Computed values

Formula  Space group  Functional  Result
EuAs2O4  No. 41  DFT-r2SCAN  theoretical band-gap energy 0.0 eV
CoFe2CrO6  R3  r2SCAN+U  energy gain of the FM state over the most stable alternative spin configuration -96 meV per magnetic atom
LiLa4AuO8  No. 65  DFT-r2SCAN  bulk modulus B0 124 GPa
Ba2SiS4  Pnma  r2SCANh  E_f -1.9 eV per atom